HSE06 run on TlBaBO3 in P-3m1 finished: calculated energy gap = 3.1 eV
r2SCAN run on La2MgSb4 in Pccm finished: net magnetic moment μ = 0.0 μ_B/atom
r2SCAN+rVV10 run on BaFe2Cu4As2 in P4/mmm finished: crystallographic density Dx = 7.24 g/cm^3, atomization energy per atom = 4.10 eV per atom, density of states at the Fermi level = 0.417 per eV per atom
r2SCAN run on U3P2S in P-3m1 finished: net magnetic moment μ = 1.4 μ_B/atom
r2SCAN run on SrPd2Ge2 in I4/mmm finished: heat of formation = -0.7 eV per atom
r2SCAN+rVV10 run on CsC8P in Pnma finished: atomic volume = 15 Å3/atom
r2SCAN+rVV10 run on Pb3PO2F7 in Amm2 finished: crystallographic density Dx = 7.19 g/cm^3, formation energy with respect to competing phases = 21 meV/atom, atomization energy per atom = 4.44 eV per atom
HSE06 run on ScSbTe3 in R3m finished: calculated energy gap = 1.0 eV
r2SCAN+U run on NiMnF4 in P2 finished: net magnetic moment μ = 0.8 μ_B/atom
r2SCAN+U run on BaNi2ThO6 in Fm-3m finished: largest local moment = 1.20 Bohr magnetons, magnetization = 0.20 T, magnitude of the spin polarisation P at the Fermi energy = 100 %, magnetic energy difference ΔE = E_other − EFM (lowest-energy other order) = 41 meV per magnetic atom
HSE06 run on RbCa2InI6 in Pmn21 finished: calculated minimum vertical gap between the valence and conduction bands = 3.96 eV
PBE run on Ta2NbSiB in Cmmm finished: heat of formation = -0.6 eV per atom
r2SCAN+U run on NaFe2F6 in P2 finished: crystallographic density Dx = 3.71 g/cm^3
r2SCAN run on Fr2RbHgF5 in Pmc21 finished: crystallographic density Dx = 6.38 g/cm^3, formation energy with respect to competing phases = 32 meV/atom
r2SCAN+rVV10 run on CsCdSb in P4/nmm finished: net magnetic moment μ = 0.0 μ_B/atom
r2SCAN run on AcAlSi2 in P-3m1 finished: rigidity modulus = 37 GPa, modulus of elasticity in tension = 95 GPa